First-principles data

clean Si(100)-p(2×2) (buckled dimers) + 3.4 HCl/nm², recoil ejection of SiCl from the surface, surface-normal impulse toward the vacuum on all of SiCl, linked to the slab by 3 Si–Si bonds, its Si located 1.95 Å below the uppermost atom, 1.18 nm² cell at 0 K / r²SCAN (remark: this method missed its lab check on differences between elements' cohesive energies) / energy to remove a neutral SiCl fragment to infinity without any relaxation: 6.29 eV
Si0.5Ge0.5(100)-(2×1), with one Cl on each dimer atom, recoil ejection of GeCl from the surface, kick along the outward normal to the group GeCl as a whole, which has 2 Ge-Ge and 1 Ge-Si bonds to the surface and whose Ge lies 2.05 Å below the highest atom, 1.22 nm² cell at 0 K / PBEsol on r2SCAN geometries (remark: not checked against measurements) / energy to remove a neutral GeCl fragment to infinity without any relaxation: 5.00 eV